Computed values

- Sc₃Ir₂Zn(110) slab (P4/mmm, No. 123), 4.5 Å film: PBEsol (remark: doubtful) mean density of states in a window of roughly ±0.2 eV centred on EF 0.562 states/eV per atom
- AgInSe2 (R-3m), Ni substituting for Ag, 1 in 7: PBEsol (remark: doubtful: the moment doesn't fit the electron count, so bands are partly filled on this k-mesh) mean density of states in a window of roughly ±0.4 eV centred on EF 0.348 states/eV per atom, spin polarization near the Fermi level -0.06 %, net spin magnetic moment per cell 1.734 Bohr magnetons, maximum site-projected spin moment 0.940 Bohr magnetons
- tricopper silicide(111) slab (Pm3̄m, No. 221), 6.2 Å film: HSE06 calculated band-gap energy 0.00 eV
- Ir5Rh (Amm2), Pd substituting for Rh, 1 in 6: LDA mean density of states in a window of roughly ±0.4 eV centred on EF 1.271 states/eV per atom
- L12 Ni₃Sn, calcium-on-nickel substitution (CaNi), 4.17% Ca: HISS mean density of states in a window of roughly ±0.4 eV centred on EF 0.274 states/eV per atom
- Rh₂Si (Pnma, No. 62), aluminum-on-silicon substitution (AlSi), 1 in 8: r2SCAN+SOC mean density of states in a window of roughly ±0.4 eV centred on EF 0.633 states/eV per atom
- Ca2Pd3Ag (P63/mmc), neutral Pd vacancy, 36-atom cell: PBEsol mean density of states in a window of roughly ±0.4 eV centred on EF 0.414 states/eV per atom
- LaAuGa₂ (R3̄m, No. 166), germanium-on-gallium substitution (GeGa), 1 in 16: r2SCAN+SOC (remark: doubtful: it includes the strain energy of another functional's geometry) substitution energy 0.03 eV
- Hf₂VCN₂(112̄0) slab (P3m1, No. 156), 6.3 Å film: r2SCAN avg. NN distance rNN 2.046 angstrom, slab thickness between the outermost nuclei 4.731 angstrom, smallest interatomic separation 1.904 angstrom
- HfTaSnS₆ (P3m1, No. 156), neutral sulfur vacancy defect (VS) (site 1 of 6), 36-atom cell: MS-B86bl mean density of states in a window of roughly ±0.4 eV centred on EF 0.341 states/eV per atom
- Hf₄AuSnN₂(112̄0) slab (P6̄m2, No. 187), 6.5 Å film: optPBE-vdW mean density of states in a window of roughly ±0.2 eV centred on EF 0.575 states/eV per atom
- VRuRhZn(110) slab (F4̄3m, No. 216), 8.4 Å film: PBEsol work function Φ 4.81 eV
- indium tribromide (C2/m, No. 12), freestanding sheet, 3 layers: rev-vdW-DF2 IP 7.30 eV
- LaPt₄ (I4/mmm, No. 139): PET-MAD-S 1.6 (machine-learned potential) atomic volume 19.1 A^3/atom
- CuGaSnSe₄ (I4̄, No. 82), neutral copper on the gallium site (CuGa), 35-atom cell, from the pure elements: r2SCAN (remark: doubtful) formation enthalpy 1.82 eV
- Sc₃SiSe₂(010) slab (C2/c, No. 15), 11.4 Å film: HSE06 calculated band-gap energy 0.00 eV
- infinite-layer barium cuprate: LDA mean density of states in a window of roughly ±0.4 eV centred on EF 0.392 states/eV per atom
- Ta₈V (I4/mmm, No. 139): PET-OMat-S (machine-learned potential) atomic volume 17.8 A^3/atom
- NaAlP₂S₆ (Fdd2, No. 43), neutral sodium self-interstitial (Naᵢ), 40-atom cell, from the pure elements: TM (remark: doubtful: it includes the strain energy of another functional's geometry) formation enthalpy -0.26 eV
- CsRbSe (P4/nmm, No. 129): PBEsol polycrystalline shear modulus in the Voigt-Reuss-Hill approximation 6.22 GPa, isotropic Young's modulus in the Voigt–Reuss–Hill (VRH) scheme 16.35 GPa, elastic modulus C11 22.58 GPa, elastic modulus C12 11.98 GPa, elastic modulus C13 9.51 GPa, elastic modulus C33 24.97 GPa
- ScZr₂Zn₆, film with its surfaces parallel to the (101̄0) planes, about 13 Å thick ({11-20} on the underlying hexagonal axes), with In for the outermost Zn: r2SCAN calculated band-gap energy 0.00 eV
- SrPd₂Zn (C2/m, No. 12), neutral zinc on the palladium site (ZnPd), 36-atom cell, from the pure elements: rev-vdW-DF2 (remark: doubtful: it includes the strain energy of another functional's geometry) formation enthalpy 0.68 eV
- PdAl₃ (Pnma, No. 62): MEAM (force field) (remark: doubtful: it relaxed to a cell whose proportions differ from the given one's by over 8%) atomic volume 15.3 A^3/atom
- Lu5Tl3 (P63/mcm), neutral Tl-on-Lu antisite (8-fold site), 32-atom cell, Tl-rich: GAM (remark: doubtful: it includes the strain energy of another functional's geometry) formation enthalpy 1.01 eV